First-principles data

## Au2SrSiSSe3 (P1)
HSE results
calculated smallest direct gap: 2.654 eV
hole mass (harmonic mean over directions): 0.599 m_e